DFT results

Calculations on the point defect Au_{i} in O4SiZr [I4_1/amd] with DD-RSH-CAM (remark: the guest may have taken a host atom's site) yield a shortest Au–Si bond length, q = -1 of 2.30 Å.